Simulation summary

| Formula | Space group | Case | Theory | Result |
|---|---|---|---|---|
| LaYAl2O6 | R32 | +1% uniaxial strain along [0001], other dimensions held | GGA-PBE | avg. NN distance rNN 2.010 Å; d_min(Al–first shell) 1.916 Å; maximum first-shell bond length around aluminum 1.942 Å |
| ScAlO3 | R3c | in the InAlO3 lattice | GGA-PBEsol | avg. NN distance rNN 1.942 Å; mean bond length between the Sc site and its 6 nearest neighbours 2.145 Å |
| ordered Sn0.5Ge0.5 | R3m | (0001) plane strained biaxially by +1.5%, remaining dimensions unchanged | GGA-PBEsol | avg. NN distance rNN 2.651 Å; d_min(Sn–first shell) 2.649 Å; maximum first-shell bond length around tin 2.777 Å |
| Y4Ti3SnO14 | R-3m | +1.5% shear strain between [1-100] and [11-20] | r²SCAN | avg. NN distance rNN 2.029 Å; d_min(Sn–first shell) 2.042 Å; maximum first-shell bond length around tin 2.056 Å |
| W2SSe2Te | Cm | +1.2% shear strain between [001] and [010] | r²SCAN+D3(BJ) | avg. NN distance rNN 2.498 Å; d_min(S–first shell) 2.409 Å; maximum first-shell bond length around sulfur 2.426 Å |
| Sn6PbSi3 | Cm | in the Sn6GeSi3 lattice | r²SCAN | avg. NN distance rNN 2.544 Å; mean bond length between the Pb site and its 4 nearest neighbours 2.741 Å |
| Ba2ZrRuO6 | Fm-3m | (001) plane strained biaxially by -3%, remaining dimensions unchanged | GGA-PBE | avg. NN distance rNN 2.156 Å; d_min(Ru–first shell) 1.962 Å; maximum first-shell bond length around ruthenium 2.018 Å |
| Ga4Al2P3As3 | Cm | ε = +3% along [010], all other strain components zero | GGA-PBE | avg. NN distance rNN 2.430 Å; d_min(Ga–first shell) 2.404 Å; maximum first-shell bond length around gallium 2.507 Å |
| W2Mo2Se7Te | Pm | (100) plane strained biaxially by +1.5%, remaining dimensions unchanged | rev-vdW-DF2 | avg. NN distance rNN 2.566 Å; d_min(Te–first shell) 2.722 Å; maximum first-shell bond length around tellurium 2.730 Å |
| ZrTaAlC | P-3m1 | in the TiTaAlC lattice | GGA-PBEsol | avg. NN distance rNN 2.314 Å; mean bond length between the Zr site and its 3 nearest neighbours 2.190 Å |
| Bi3SbTe6 | - | sheet, isotropic in-plane strain of +3% | GGA-PBEsol | avg. NN distance rNN 3.063 Å; vertical distance between the top and bottom atoms 7.242 Å; d_min(Bi–first shell) 3.046 Å; maximum first-shell bond length around bismuth 3.262 Å |
| GeSb2Se4 | - | sheet, in-plane uniaxial ε = -2%, ⊥ shortest lattice translation | rev-vdW-DF2 | avg. NN distance rNN 2.765 Å; vertical distance between the top and bottom atoms 10.60 Å; d_min(Sb–first shell) 2.776 Å; maximum first-shell bond length around antimony 2.997 Å; in-plane transverse strain 0.624 % |
| InBNAs | R3m | in the GaBNAs lattice | GGA-PBEsol | avg. NN distance rNN 1.764 Å; mean bond length between the In site and its 3 nearest neighbours 2.068 Å |
| FeBrCl | - | sheet, in the CuBrCl lattice | GGA-PBEsol | avg. NN distance rNN 2.436 Å; vertical distance between the top and bottom atoms 2.972 Å; mean bond length between the Fe site and its 4 nearest neighbours 2.464 Å |
| LaRhAs | I41md | +3% uniaxial strain along [110], other dimensions held | r²SCAN | avg. NN distance rNN 2.717 Å; d_min(La–first shell) 3.200 Å; maximum first-shell bond length around lanthanum 3.326 Å |
| ordered WSe0.5Te1.5 | - | sheet, isotropic in-plane strain of +0.75% | GGA-PBEsol | avg. NN distance rNN 2.680 Å; vertical distance between the top and bottom atoms 4.146 Å; d_min(Te–first shell) 2.692 Å; maximum first-shell bond length around tellurium 2.793 Å |